Computed values

r2SCAN+rVV10 gives the etch step (*O)3SiF + PF5(g) → (*O)2SiF2 + *OPF4 (PF5 breaking the Si-O back bond) on α-cristobalite SiO2(101) with 4.9 single silanols per nm² (1.63 nm² cell) a highest occupied level of the slab (before the step, relative to vacuum) of -8.21 eV, a lowest unoccupied level of the slab (before the step, relative to vacuum) of -1.53 eV and a change in the cell's outward dipole (at the transition state, from the surface before the step) of -0.18 e Å. HSE06//r2SCAN+rVV10 gives Si(100) slab with Br surface coverage of 10.2 atoms per square nanometre, built from the bare p(2×2) surface with buckled dimers (1.18 nm² surface cell) (remark: a rebuilt layer, which a real surface needn't reach; r2SCAN+rVV10 missed its lab check on level shifts) a highest occupied level of the slab (relative to vacuum) of -6.47 eV and a lowest unoccupied level of the slab (relative to vacuum) of -4.45 eV.